formula, space group, system, theory, remark, result, experiment
Ag2SbS3, Imm2, "(010) surface, 11.8 Å film", MGGAC, doubtful: the cell's symmetry or starting geometry may have kept it from a lower structure, density of states within about 0.2 eV of the Fermi level 0.146 states/eV per atom, -
Ti4TaRu, C2/m, "(010) surface, 4.5 Å film", optB88-vdW, -, density of states within about 0.2 eV of the Fermi level 1.550 states/eV per atom, -
NiFe2Se4, C2/m, -, N12, -, density of states within about 0.2 eV of the Fermi level 0.709 states/eV per atom; spin polarisation near the Fermi level 13.44 %; largest spin moment on one atom 0.607 μB, -
BaNiRuGe2, I-4m2, "(100)-oriented surface, 8.1 Å film", BEEF-vdW, -, density of states within about 0.2 eV of the Fermi level 0.555 states/eV per atom, -
CrRh4, I4/m, -, PBEsol+SOC, -, "density of states within about 0.2 eV of the Fermi level 1.132 states/eV per atom; largest spin moment on one atom 1.551 μB; largest orbital moment on one atom, in size 0.014 μB", -
ScTiNi2, P4/mmm, "(110)-oriented surface, 8.5 Å film", DFT (PBEsol), -, density of states within about 0.2 eV of the Fermi level 0.890 states/eV per atom, -
Pt5Cu2Ga, Pbam, "(100)-oriented surface, 10.7 Å film", r2SCAN meta-GGA, -, density of states within about 0.2 eV of the Fermi level 0.683 states/eV per atom, -
Heusler ScCu2Ga, Fm-3m, -, WC, -, density of states within about 0.2 eV of the Fermi level 0.339 states/eV per atom; mean Fermi velocity 6.173 10⁵ m/s, -
Pd3Cu, Pm-3m, "(311)-oriented surface, 11.5 Å film", SOGGA, doubtful, density of states within about 0.2 eV of the Fermi level 1.135 states/eV per atom, -
RuNi4Al5, P4/mmm, "(110) surface, 8.3 Å film", DFT (PBEsol), -, density of states within about 0.2 eV of the Fermi level 0.579 states/eV per atom, -
C54-TiSi2, -, "(110)-oriented surface, 4.1 Å film", r2SCAN meta-GGA, -, density of states within about 0.2 eV of the Fermi level 0.400 states/eV per atom, -
L21 ErAg2In, -, "(110)-oriented surface, 9.7 Å film", r2SCAN meta-GGA, -, density of states within about 0.2 eV of the Fermi level 1.432 states/eV per atom; spin polarisation near the Fermi level -65.02 %; largest spin moment on one atom 2.802 μB, -
Y4Co4Ga, C2/m, -, HISS, -, density of states within about 0.2 eV of the Fermi level 0.443 states/eV per atom, -
Ru4FeAl5, P4/mmm, -, DFT (PBEsol), -, density of states within about 0.2 eV of the Fermi level 0.838 states/eV per atom; spin polarisation near the Fermi level -16.49 %; shear modulus (Hill average) 111.0 GPa; Young's modulus (Hill average) 282.4 GPa; elastic constant C11 312.3 GPa; elastic constant C12 144.9 GPa, -
Sc2Se, Pnma, "(100) surface, 14.4 Å film", vdW-DF3-opt1, -, density of states within about 0.2 eV of the Fermi level 1.102 states/eV per atom, -
L21 Co2MnGa, -, -, rSCAN, -, density of states within about 0.2 eV of the Fermi level 0.620 states/eV per atom; mean Fermi velocity 2.325 10⁵ m/s; spin polarisation near the Fermi level 21.96 %; largest spin moment on one atom 2.875 μB, "ordered moment = 3 μB (L21, for Mn)"